{"compound": "cubic SrLa2O4", "space_group": "Fd-3m", "method": "harmonic phonons in HSE06 (as a correction to r2SCAN's)", "one-dimensional root-mean-square displacement of strontium at 298 K (HSE06) [angstrom]": 0.088, "HSE06 Sr-projected mean phonon frequency [cm⁻¹]": 129}
{"compound": "orthorhombic RaAg(150)", "space_group": "Cmcm", "method": "DFT (r2SCAN)", "surface energy σ [J m⁻²]": 0.38}
{"compound": "TaBeB", "space_group": "P63/mmc", "system": "spin-orbit: if heavy", "method": "the Boltzmann equation for a metal (on r2SCAN's electron-phonon coupling, with PBEsol's spin-orbit correction)", "phonon contribution to the electrical resistivity at 300 K at the r2SCAN level, with any spin-orbit coupling (SOC) correction included [μΩ cm]": 13.39, "e-ph-limited resistivity at 300 K, minimised over current direction [μΩ cm]": 12.55, "ρ_max/ρ_min over crystal directions": 1.10, "conduction-electron mean free path at 300 K calculated with r2SCAN plus any correction for spin-orbit interaction [nm]": 58.0, "τ_Drude (300 K, r2SCAN, SOC-corrected where applicable) [fs]": 89.6, "r2SCAN square-wire resistivity ρ (w = 8 nm, T = 300 K, any SOC correction included) [μΩ cm]": 89.5}
{"compound": "KInSb4", "space_group": "Fdd2", "method": "r2SCAN+rVV10", "K0 [GPa]": 30}
{"compound": "NbMo2Tc3", "space_group": "P-3m1", "system": "(10-10) surface", "method": "r2SCAN+rVV10", "electron work function [eV]": 4.29}
{"compound": "monoclinic In4S3", "space_group": "C2/m", "system": "temperature: 300", "method": "Boltzmann equation in r2SCAN", "κl,avg (300 K, phonon BTE, r2SCAN) [W m⁻¹ K⁻¹]": 0.56, "lattice thermal conductivity along the least conductive direction at 300 K (BTE, r2SCAN) [W m⁻¹ K⁻¹]": 0.36, "highest-to-lowest directional ratio of lattice thermal conductivity κl at 300 K obtained by solving the BTE with r2SCAN force constants": 2.54, "⟨Γ/ω⟩ (phonon BTE, r2SCAN, 300 K) [%]": 4.86, "Wigner coherence term as a fraction of the total lattice thermal conductivity at 300 K (r2SCAN, Boltzmann transport) [%]": 29.97}
{"compound": "SnGeTe2", "space_group": "Cc", "method": "DFT (r2SCAN)", "r2SCAN phonon thermal conductivity in the a direction at 300 K from Boltzmann transport theory [W m⁻¹ K⁻¹]": 1.38, "b-axis κl at T = 300 K obtained by solving the BTE with the r²SCAN functional [W m⁻¹ K⁻¹]": 1.61, "c-axis lattice thermal conductivity at 300 K from the Boltzmann transport equation with r2SCAN [W m⁻¹ K⁻¹]": 1.64, "phonon MFP at 50% of cumulative κL at 300 K from the Boltzmann transport equation with r2SCAN [nm]": 9.2, "κL (avg., isotopically pure, 300 K, r2SCAN-BTE) [W m⁻¹ K⁻¹]": 1.47, "Γ_4ph/Γ_total of heat-carrying phonons at 300 K (r2SCAN, BTE) [%]": 14.4}
{"compound": "rhombohedral In6MoO12", "space_group": "R-3", "method": "hybrid DFT (HSE06)", "ΔEf [eV per atom]": -1.65}
{"compound": "Ti3BeB5", "space_group": "R32", "method": "DFT (r2SCAN)", "ρ(300 K) for 8 nm × 8 nm wire from r2SCAN [μΩ cm]": 19.9}
{"compound": "rhombohedral InMo3Re3Te8", "space_group": "R3", "method": "r2SCAN+rVV10", "theoretical energy band gap [eV]": 0.67}
{"compound": "cubic Be6Si4CO12", "space_group": "I-43m", "method": "hybrid DFT (HSE06)", "theoretical minimum direct band gap [eV]": 7.54}
{"compound": "trigonal Li15Mg9Pd11AgSn12", "space_group": "P3m1", "method": "r2SCAN+rVV10", "shear modulus G [GPa]": 38, "Young's modulus [GPa]": 97}